Simulation summary

Formula & Space group & System & Method & Result \\
\hline
MoWSSe₃ & No. 156 & superlattice period 1 + 1 & GFN1-xTB (tight binding) & atomic volume 19 Å3/atom \\
NaAgSe & No. 123 & superlattice period 2 + 2 & r2SCAN & formation enthalpy -0.7 eV per atom \\